Formula; Space group; System; Functional; Computed E_gap [eV]
CdPbSe2; No. 186; (10-10) facet, 7.3 Å film; HSE06@PBE; 2.1
YB6; Pm-3m; (110) surface, 5.8 Å film; PBEsol; 0.0
CoAg; P3m1; (11-20) surface, 6.7 Å film; HSE12; 0.0
AlAg6; No. 148; (0001) facet, 7.0 Å film; HSE06; 0.0
CdTl2GeS4; No. 121; (100) facet, 3.8 Å film; HSE06; 1.6
MoV; No. 227; (110) facet, 17.2 Å film; r2SCAN+D3(BJ)-ATM; 0.0
SnCu2Te3; No. 44; (010) facet, 19.3 Å film; MS-B86bl; 0.0
Ir4Ta2ScYSb3P; No. 6; -; HSE03; 1.2